We ran SevenNet-0 (machine-learned potential) on hexagonal Ti5Pb3 (#193) and found that its single-crystal elastic constant C44 is 11.94 GPa, its ν_H is 0.382, its longitudinal acoustic velocity (polycrystalline average) is 3.417 km/s, its polycrystalline shear wave velocity is 1.492 km/s and its Debye temperature (elastic) is 184.0 K.
We ran TASK on orthorhombic BN (#42) (under +1.5% shear between [100] and [010]) and found that its effective mass of electrons is 0.47 mₑ.
When rhombohedral RuI3 (#148) is calculated with PBEsol+DMFT, the calculated energy gap is 0.00 eV.
We ran revTPSS on tetragonal Hf3Cr2C2N3 (#107) (remark: doubtful: it includes the strain energy of another functional's geometry) and found that its E_form is -1.01 eV atom⁻¹.